| compound | symmetry | case | functional | remark | result |
|---|---|---|---|---|---|
| BaAg$_{2}$Ge$_{2}$ | No. 139 | after r2SCAN structural relaxation | DFT-PBEsol | - | mean Fermi velocity 8.26 ×10⁵ m/s |
| Si$_{3}$H$_{8}$* → SiH$_{3}$SiHSiH$_{3}$* + H* on the Si-terminated C54-TiSi$_{2}$(111) surface | - | - | RPBE//rev-vdW-DF2 | not checked against measurements | reaction energy (each species adsorbed separately) -0.49 eV |
| non-crystalline HfO$_{2}$ with 6.7 surface OH groups per square nanometer | - | reaction [C5H7O2]* + Hf(OtBu)4 → OtBu* + [C5H7O2]Hf(OtBu)3* (Hf(OtBu)4 = tetrakis(tert-butoxo)hafnium) at a full inhibitor layer of acetylacetone (enol) (bound by Hacac + OH* → C5H7O2* + H2O; 3.3 per nm²), in-plane cell area 1.19 nm² | r2SCAN+rVV10 | not checked against measurements; a higher saddle may lie on the way; an unconfirmed saddle; one patch of a glass that a learned potential made | transition-state energy (relative to the separated reactants) 2.41 eV |
| HF adsorbed on the α-cristobalite SiO$_{2}$ (101) surface with 2.4 OSiMe3 nm⁻² and 2.4 OH nm⁻² | - | molecular adsorption, coverage 0.61 nm⁻² | r2SCAN+rVV10 | one of several forms of this termination | deformation energy of the surface 0.11 eV; deformation energy of the adsorbate 0.03 eV; interaction energy of the deformed adsorbate and surface -0.82 eV; nonlocal dispersion term of the adsorption energy -0.10 eV; zero-point energy change on adsorption 0.08 eV; highest harmonic wavenumber of the adsorbate 3373 cm-1 |